1. α-cristobalite SiO2(101) with 4.9 single silanols per nm², Si atom (in C2H7Si; bonded to H and 2 C, and to O of the surface) of the adsorbed product of the step O-SiMe2(NMe2)* → O-SiHMe2* + MeN=CH2 (earlier: SiMe2(NMe2)2 binds at O-H and loses NMe2 as HNMe2), coverage 0.61 per nm²: r2SCAN ΔSCF on r2SCAN+rVV10 geometries (remark: its lab check passed, but had no case like this; the product may have lower forms) core-level Si 2p3/2 binding energy (from the vacuum level of the adsorbate-free surface, calibrated to one measured line) 106.79 eV, core-level Si 2p3/2 binding-energy shift (relative to the substrate's own line) -1.85 eV, initial-state part of the Si 2p3/2 shift (relative to the substrate's own line) -1.70 eV, final-state (screening) part of the Si 2p3/2 shift (relative to the substrate's own line) -0.15 eV
2. polar orthorhombic ZrO2 (space group 29) with cation-site Gd at 6.25% and compensating O vacancies on 1.56% of the O sublattice, film orientation (001), biaxial strain 0%, one Zr30Gd2O63 SQS, switching path: uniform, polar ↔ spacer layer swap: r2SCAN+rVV10 (remark: this method missed its lab check; real films switch at far lower fields) intrinsic coercive field from the path's steepest slope (forward) 5.2 MV/cm, intrinsic coercive field from the path's steepest slope (backward) 5.3 MV/cm
3. an isolated pair of neutral In and Sn atoms, lowest electronic state found, classical scattering by the repulsive part of the potential, by centre-of-mass energy: scalar-relativistic PBE0 (remark: not checked against measurements) momentum-transfer cross section (at 100 eV) 5.44 Å², momentum-transfer cross section (at 300 eV) 3.58 Å², momentum-transfer cross section (at 1000 eV) 2.02 Å², momentum-transfer cross section (at 3000 eV) 1.10 Å²
4. β-Si3N4, nearest-neighbor H(i)–P(Si) pair, net spin moment: 0 μB for charge +2, 1 μB for charge +1, metastable defect configuration for charge +2: DD-r2SCAN (remark: a lower electronic state was found; it has rearranged away from the named sites; one charge is never the lowest (negative U); the pair isn't bound at some charges; one vibration describes it poorly; such values missed their lab check) Huang Rhys factor (charge +2, from the geometry of charge +1) 14, effective phonon energy (charge +2, along the +2/+1 configuration coordinate) 350 meV, effective phonon energy (charge +1, along the +2/+1 configuration coordinate) 67 meV